h-BN in P63/mmc, C on B's site next to O on N's site, at the measured lattice, charge 0, Cs symmetry, atom: the defect's O, with 2 B as neighbours; r2SCAN; B–O–B valence angle 122 degrees